First-principles data

SevenNet-0 (machine-learned potential) gives BaMn2NAs (I4mm) a lowest optical phonon at the zone centre (negative if imaginary) of 76.56 cm⁻¹.
SevenNet-0 (machine-learned potential) gives Ca2AgCd (Fm-3m) a lowest optical phonon at the zone centre (negative if imaginary) of 50.51 cm⁻¹.
HSE06 hybrid DFT predicts that Ti2AuB2 (Cmmm) has a lowest optical phonon at the zone centre (negative if imaginary) of 124.3 cm⁻¹.
DFT (PBEsol) gives FePt4 (I4/m) a lowest optical phonon at the zone centre (negative if imaginary) of 101.4 cm⁻¹.